DFT-r2SCAN run on Sr4La4Al6WSiO24 (#99) finished: modulus of elasticity in shear = 129 GPa, modulus of elasticity in tension = 318 GPa
DFT-r2SCAN run on Mn3Fe3GaSiB (P-6) finished: modulus of elasticity in shear = 91 GPa, modulus of elasticity in tension = 226 GPa
r2SCAN+rVV10 run on CsLaIn4I8 (#1) finished: modulus of elasticity in shear = 5 GPa, modulus of elasticity in tension = 14 GPa
DFT-r2SCAN run on Be2Nb2O7 (P-1) finished: modulus of elasticity in shear = 88 GPa, modulus of elasticity in tension = 226 GPa
r2SCAN+rVV10 run on Y2CTe (#166) finished: modulus of elasticity in shear = 62 GPa, modulus of elasticity in tension = 152 GPa
DFT-r2SCAN run on Y8CP6 (Fm-3m) finished: modulus of elasticity in shear = 59 GPa, modulus of elasticity in tension = 143 GPa
DFT-r2SCAN run on KSnSb (#186) finished: modulus of elasticity in shear = 15 GPa, modulus of elasticity in tension = 38 GPa
DFT-r2SCAN run on SiO2 (Ia-3d) finished: modulus of elasticity in shear = 35 GPa, modulus of elasticity in tension = 94 GPa; vs experimental value: SiO2 (amorphous): Young's modulus = 69 GPa (298 K); SiO2 (amorphous, silica glass): shear modulus = 31.2 GPa
DFT-r2SCAN run on HfTa2Nb5 (#166) finished: modulus of elasticity in shear = 44 GPa, modulus of elasticity in tension = 121 GPa
DFT-r2SCAN run on Sc2Ni20ZnB6 (Fm-3m) finished: modulus of elasticity in shear = 95 GPa, modulus of elasticity in tension = 251 GPa
DFT-r2SCAN run on CuSeS (#198) finished: modulus of elasticity in shear = 32 GPa, modulus of elasticity in tension = 85 GPa
DFT-r2SCAN run on ScZrTc4 (#216) finished: modulus of elasticity in shear = 22 GPa, modulus of elasticity in tension = 62 GPa
DFT-r2SCAN run on MnFeCo2 (#225) finished: modulus of elasticity in shear = 123 GPa, modulus of elasticity in tension = 306 GPa
r2SCAN+rVV10 run on GeS (R-3m) finished: modulus of elasticity in shear = 23 GPa, modulus of elasticity in tension = 57 GPa
DFT-r2SCAN run on Nb3W (#67) finished: modulus of elasticity in shear = 38 GPa, modulus of elasticity in tension = 107 GPa
DFT-r2SCAN run on BaNbO3 (#194) finished: modulus of elasticity in shear = 75 GPa, modulus of elasticity in tension = 193 GPa